Calculated properties

Calculations on an As dangling bond backed by one each of As, Ga and In, with an O atom added, near the interface of Al2O3 on As-terminated In0.5Ga0.5As(001) (0.9 Å beneath the top (001) surface of In0.5Ga0.5As, As-terminated, in contact with Al2O3, interface 1) with TASK (remark: one site in one model; a lower structure may be missing; the passivant also bonds to other atoms; the passivant doesn't stay bonded at the defect; the defect moves or rebonds away from this site; the same calculation in HSE06 missed its lab check) yield a Fermi level position above the In0.5Ga0.5As VBM where the stable charge state changes between -1 and -3 of 0.32 eV.